compound & symmetry & theory & result \\
\hline
Ba1 O2 Pu1 & R-3m, no. 166 & r2SCAN+U & quadrupole coupling size (O) 0.165 MHz; highest NQR line (O) 0.045 MHz \\
Br6 Ce1 Cs1 Hg1 & P312, no. 149 & HSE06 & theoretical band gap 3.13 eV \\
β-CuSCN & P63mc, no. 186 & r²SCAN & electrons per atom (filled shells, S 3p) 4.4; band centre from the valence band top (filled shells, S 3p) -5.26 eV \\
C6H8BrNO & P21/c, no. 14 & r2SCAN+rVV10 & mean Bader basin volume (C) 10.7 Å³; mean Bader basin volume (H) 4.7 Å³; mean Bader basin volume (O) 16.3 Å³; mean Bader basin volume (N) 13.6 Å³; mean Bader basin volume (Br) 42.8 Å³ \\